DFT results

When As2 In4 N1 P1 (space group R3m, #160) ([1$\bar{1}$00] axis strained uniaxially by +2%) is calculated with DFT-r2SCAN, the mean density of states in a window of roughly ±0.2 eV centred on E$_F$ is 0.074 states/eV per atom, the ΔE vs. the undeformed cell is 1.951 meV atom⁻¹ and the applied uniaxial stress (σ > 0 for tension) is 1.310 GPa.

We ran DFT-PBEsol on As1 Au2 In1 S4 (space group P1, #1) (external pressure of 6 GPa) (remark: without LO-TO splitting) and found that its maximum zone-center phonon frequency (no LO-TO splitting) is 372 1/cm.